When cyclo[CCCCHCH(O)CH]* → cyclo[CCCCCH(O)CH]* + H* on Mo(110) is calculated with RPBE//rev-vdW-DF2 (remark: not checked against measurements), the ΔE_rxn (species adsorbed separately) is -0.11 eV. We ran RPBE//rev-vdW-DF2 on Ru(acac)2 + H → Ru(acac) + H(acac) (all species adsorbed on Ru(0001)) (Hacac: acetylacetone (enol), acac: acetylacetonate) (remark: this method puts whole depositions too far uphill) and found that its ΔE_rxn (species adsorbed separately) is -0.52 eV.